First-principles data

r2SCAN-D4//ωB97X-D3(BJ) run on gas-phase reaction e + SiCl2(NH3) → NH3⁺ + SiCl2 + 2e (remark: not checked against measurements) finished: 0 K thermochemical limit for the reaction = 10.84 eV
r2SCAN-D4//ωB97X-D3(BJ) run on AlCl3⁻ + AlCl3 channel of DEA to gaseous Al2Cl6 (remark: not checked against measurements) finished: 0 K thermochemical limit for the reaction = -0.12 eV